formula	space group	case	method	remark	result
cubic gallium phosphide	-	O_{P}-Te_{P} pair, charge +1, spin 1/2, about C1 symmetry, nucleus: Ga with 4 P at 2.36 Å, 3.87 Å from the atom with the most spin, the higher in isotropic coupling's size of 2 such	hybrid DFT (HSE06)	this charge is never the stable one	spin density integrated over the atom's Voronoi cell 0.022 electrons; s contribution to the site's PAW-sphere spin magnetisation 0.007 electrons; Np↑ − Np↓ in the atom's PAW sphere 0.009 electrons; atomic d spin population ρd (PAW sphere) 0.004 electrons
A-type lanthanum oxide	-	Y_{La}-Y_{La} pair, charge +1, spin 1/2, about Cs symmetry, nucleus: La with 7 O at 2.31 to 3.07 Å, 3.07 Å from the atom with the most spin, mean of 2 alike	PBEsol on HSE06 geometries	-	spin density integrated over the atom's Voronoi cell 0.003 electrons
monoclinic zirconia	P21/c	Sc_{Zr}-Ta_{Zr} pair, charge +1, spin 1/2, about C1 symmetry, nucleus: Ta with 7 O at 1.94 to 2.22 Å, part of the defect, 4.83 Å from the atom with the most spin	r2SCAN on HSE06 geometries	-	spin density integrated over the atom's Voronoi cell 0.000 electrons
diamond-cubic Ge	Fd-3m	As on Ge's site next to a vacancy of Ge, at the measured lattice, charge 0, spin 1/2, about Cs symmetry, nucleus: Ge with 4 Ge at 2.44 to 2.49 Å, 5.85 Å from the atom with the most spin, mean of 2 alike	hybrid DFT (HSE06)	probably depends on the cell's size; sensitive to the k-mesh	spin density integrated over the atom's Voronoi cell 0.036 electrons; s contribution to the site's PAW-sphere spin magnetisation 0.003 electrons; Np↑ − Np↓ in the atom's PAW sphere 0.021 electrons
zinc-blende gallium arsenide	-	vanadium dopant on a Ga site, charge -1, spin 3/2, about C3v symmetry, nucleus: Ga with 4 As at 2.42 to 2.46 Å, 4.15 Å from the atom with the most spin, mean of 3 alike	DD-PBE0 on HSE06 geometries	-	spin density integrated over the atom's Voronoi cell 0.027 electrons
diamond cubic Si	Fd-3m	Pt on Si's site next to Sn on Si's site, charge -1, spin 1/2, about C1 symmetry, nucleus: Si with 4 Si at 2.36 to 2.37 Å, 3.83 Å from the atom with the most spin, mean of 2 alike	PBEsol on HSE06 geometries	not a gapped ground state in this method; sensitive to the k-mesh	spin density integrated over the atom's Voronoi cell 0.018 electrons
monoclinic hafnium oxide	P21/c	Nb_{Hf}-O_{i} pair, charge 0, spin 1/2, about C1 symmetry, nucleus: O with 3 Hf at 2.05 to 2.10 Å, 4.4 Å from the atom with the most spin	r2SCAN on HSE06 geometries	this charge is never the stable one	spin density integrated over the atom's Voronoi cell 0.021 electrons
alpha-quartz silica	P3221	Sn_{Si}-Zr_{Si} pair, charge +1, spin 1/2, about C1 symmetry, nucleus: Si with 4 O at 1.61 to 1.62 Å, 4.73 Å from the atom with the most spin	DD-PBE0 on HSE06 geometries	-	spin density integrated over the atom's Voronoi cell 0.000 electrons
HZO (HfZrO4)	Pc	Y_{Hf}-H_{i} pair, polar orthorhombic phase, Hf and Zr in alternate (001) planes, charge -1, spin 1/2, about C1 symmetry, nucleus: Y with 7 O at 2.16 to 2.38 Å and 1 H at 2.41 Å, part of the defect, 3.39 Å from the atom with the most spin	PBEsol on HSE06 geometries	this charge is never the stable one	spin density integrated over the atom's Voronoi cell 0.024 electrons
hexagonal gallium nitride	-	Li_{Ga}-F_{i} pair, charge -2, spin 1/2, about Cs symmetry, nucleus: F with 1 Li at 1.76 Å, part of the defect, 2.18 Å from the atom with the most spin	hybrid DFT (HSE06)	-	spin density integrated over the atom's Voronoi cell 0.082 electrons; s contribution to the site's PAW-sphere spin magnetisation 0.003 electrons; Np↑ − Np↓ in the atom's PAW sphere 0.075 electrons
4H-silicon carbide	-	Si_{C}-O_{i} pair, 4H polytype, charge +1, spin 1/2, on the quasi-cubic site of C, about C1 symmetry, nucleus: Si with 1 O at 1.63 Å and 3 Si at 2.12 to 2.28 Å, part of the defect and with the most spin	DD-PBE0 on HSE06 geometries	this charge is never the stable one	spin density integrated over the atom's Voronoi cell 0.327 electrons
tetragonal rutile tin dioxide	-	Ni_{Sn}, charge +1, spin 1/2, about C2v symmetry, nucleus: O with 1 Ni at 1.85 Å and 2 Sn at 2.11 Å, 3.78 Å from the atom with the most spin	r2SCAN on HSE06 geometries	-	spin density integrated over the atom's Voronoi cell 0.035 electrons